First-principles data

r2SCAN+SOC gives LiGaH4 (Cmcm) a valence-band spin splitting Δ<sub>v</sub> of 0.00 meV, a coefficient α of the SOC-induced valence-band spin splitting of 0.00 eV Å, a SOC-induced conduction-band spin splitting of 0.00 meV and a linear spin-splitting coefficient of the conduction band of 0.00 eV Å. r2SCAN+rVV10 gives monoclinic BaAcAlSe<sub>4</sub> (P2<sub>1</sub>/m, monoclinic) a barium electric field gradient (V<sub>zz</sub>) of -4.40 ×10²¹ V/m², an asymmetry parameter of the electric field gradient at Ba of 0.39, an absolute value of the nuclear quadrupole coupling constant of barium of 25.1 MHz, a highest Ba NQR frequency of 12.9 MHz, an aluminum electric field gradient (V<sub>zz</sub>) of -0.50 ×10²¹ V/m² and an asymmetry parameter of the electric field gradient at Al of 0.30. r2SCAN+rVV10 predicts that rhombohedral Ag<sub>2</sub>PbSnCl<sub>6</sub> (R3, rhombohedral) has an energy above the convex hull of 47 meV per atom, an E<sub>coh</sub> of 3.10 eV per atom, a crystallographic density D<sub>x</sub> of 4.68 g/cc and a SOC-corrected formation energy of -0.991 eV per atom. DFT-r2SCAN gives orthorhombic PrPdSn (Pnma, orthorhombic) a Re(ε) at 633 nm of 2.6 and an imaginary part of the relative permittivity at 633 nm of 13. r2SCAN+U gives rhombohedral UNpCl<sub>6</sub> (R-3, rhombohedral) an in-plane electron effective mass m*<sub>ab</sub> of 30 m_0 and an electron effective mass along c of 21 m_0. DFT-r2SCAN gives monoclinic LiCaUN<sub>3</sub> (P2<sub>1</sub>/m, monoclinic) an electronic band gap at the r2SCAN level without SOC of 1.42 eV. DFT-r2SCAN predicts that tetragonal Pd<sub>2</sub>Be (I4/mmm, tetragonal) has an absorptive part of the interband relative permittivity at 0.5 eV of 24, an absorptive part of the interband relative permittivity at 0.75 eV of 25, an absorptive part of the interband relative permittivity at 1 eV of 19, an absorptive part of the interband relative permittivity at 1.25 eV of 18, an absorptive part of the interband relative permittivity at 1.5 eV of 17 and an absorptive part of the interband relative permittivity at 2 eV of 15. DFT-r2SCAN predicts that monoclinic Re<sub>3</sub>P<sub>4</sub> (C2/m, monoclinic) has a mean atomic volume of 15 Å^3/atom.